SiH2Cl2(a) → SiHCl2(a) + H(a) on the Mo(111) facet was studied in harmonic transition-state theory on rev-vdW-DF2 (remark: this method missed its lab check on barriers; it probably has a faster way to split), where its 200 °C forward rate constant, log10(k/s⁻¹) equals 12.7, its 300 °C forward rate constant, log10(k/s⁻¹) equals 12.8, its 400 °C forward rate constant, log10(k/s⁻¹) equals 12.8, its base-10 logarithm of the per-site reverse rate constant in s⁻¹ at 300 °C and unit coverages equals 5.1 and its log10 γ at 300 °C, γ = reaction probability per gas-surface collision equals 0.0. Within harmonic transition-state theory on RPBE//rev-vdW-DF2, the reaction TaBr* + H* → Ta* + HBr* on N-terminated ε-TaN(10-11) (remark: a much lower path may exist; no saddle, and the path may rise further) is found to have a log10 k_fwd (s⁻¹ per site, unit coverages) at 200 °C of -27.6, a log10 k_fwd (s⁻¹ per site, unit coverages) at 300 °C of -20.3, a log10 k_fwd (s⁻¹ per site, unit coverages) at 400 °C of -15.1 and a base-10 logarithm of the per-site reverse rate constant in s⁻¹ at 300 °C and unit coverages of 8.2. Within harmonic transition-state theory on optB88-vdW//rev-vdW-DF2, TiBr4(ad) + Al(CH3CH(CH2)CH3)2(ad) → TiBr3(ad) + Al(CH3CH(CH2)CH3)2Br(ad) on Al3Ti(110) (Al-terminated) (remark: the same calculation in rev-vdW-DF2 missed its lab check on barriers; the program warned about an electronic state; close to its periodic image, so may depend on the cell's size; further bonds break past the saddle) is found to have a log10 k_fwd (s⁻¹ per site, unit coverages) at 200 °C of 6.9, a log10 k_fwd (s⁻¹ per site, unit coverages) at 300 °C of 7.7, a log10 k_fwd (s⁻¹ per site, unit coverages) at 400 °C of 8.3 and a base-10 logarithm of the per-site reverse rate constant in s⁻¹ at 300 °C and unit coverages of 10.3. Within harmonic transition-state theory on r²SCAN+rVV10//rev-vdW-DF2, the reaction CHC(O)O* + O* → CC(O)O* + OH* on Ru(10-15) (remark: the same calculation in rev-vdW-DF2 missed its lab check on barriers) is found to have a log10 k_fwd (s⁻¹ per site, unit coverages) at 200 °C of -5.0, a log10 k_fwd (s⁻¹ per site, unit coverages) at 300 °C of -1.8, a log10 k_fwd (s⁻¹ per site, unit coverages) at 400 °C of 0.5 and a base-10 logarithm of the per-site reverse rate constant in s⁻¹ at 300 °C and unit coverages of -4.1. Within harmonic transition-state theory on optB88-vdW//rev-vdW-DF2, the reaction SiH2N(CH3)2* → N(CH3)2* + SiH2* on Si-terminated NbSi2(10-12) (remark: the same calculation in rev-vdW-DF2 missed its lab check on barriers; the barrier may be too low, as DFT didn't follow the whole path) is found to have a 200 °C forward rate constant, log10(k/s⁻¹) of 8.3, a 300 °C forward rate constant, log10(k/s⁻¹) of 9.1, a 400 °C forward rate constant, log10(k/s⁻¹) of 9.7 and a base-10 logarithm of the per-site reverse rate constant in s⁻¹ at 300 °C and unit coverages of 8.2. Within harmonic transition-state theory on rev-vdW-DF2, the dissociation of SiIN(C(CH3)(NCH3))(CH3)* into Me-amd* and SiI* on Ni/Si-terminated NiSi(111) (Me-amd: N,N'-dimethylacetamidinate) (remark: this method missed its lab check on barriers; the surface itself rearranges; a lower path, on which other bonds change too, may exist) is found to have a 200 °C forward rate constant, log10(k/s⁻¹) of 7.0, a 300 °C forward rate constant, log10(k/s⁻¹) of 7.9, a 400 °C forward rate constant, log10(k/s⁻¹) of 8.5 and a base-10 logarithm of the per-site reverse rate constant in s⁻¹ at 300 °C and unit coverages of 0.9. the reaction Sc(acac)* → Sc(CH3C(O)CHC(CH2)O)* + H* on Sc/Si-terminated ScSi(010) (axes c < a < b) (acac: acetylacetonate) was studied in harmonic transition-state theory on optB88-vdW//rev-vdW-DF2 (remark: the same calculation in rev-vdW-DF2 missed its lab check on barriers; the program warned about an electronic state; the barrier may be too low, as DFT didn't follow the whole path), where its 200 °C forward rate constant, log10(k/s⁻¹) equals 5.4, its 300 °C forward rate constant, log10(k/s⁻¹) equals 6.6, its 400 °C forward rate constant, log10(k/s⁻¹) equals 7.5 and its base-10 logarithm of the per-site reverse rate constant in s⁻¹ at 300 °C and unit coverages equals 6.8. the reaction C2H4* → 2 CH2* on Si-terminated tetragonal MoSi2(112) was studied in harmonic transition-state theory on rev-vdW-DF2 (remark: this method missed its lab check on barriers), where its 200 °C forward rate constant, log10(k/s⁻¹) equals -3.4, its 300 °C forward rate constant, log10(k/s⁻¹) equals -0.4, its 400 °C forward rate constant, log10(k/s⁻¹) equals 1.6, its base-10 logarithm of the per-site reverse rate constant in s⁻¹ at 300 °C and unit coverages equals 0.4 and its log10 γ at 300 °C, γ = reaction probability per gas-surface collision equals -6.5.